First-principles data

[rev-vdW-DF2//r2SCAN+rVV10] amorphous HfO2 surface with an OH density of 6.7 nm⁻², reaction [C5H7O2]* + MoCl5 → Cl* + [C5H7O2]MoCl4* at a full inhibitor layer of acetylacetone (enol) (bound by Hacac + OH* → C5H7O2* + H2O; 3.3 per nm²), in-plane cell area 1.19 nm² (remark: not checked against measurements; one patch of a glass that a learned potential made): apparent barrier (transition state vs. separated reactants) = 0.72 eV, reaction energy from the separated reactants to the adsorbed products = 0.18 eV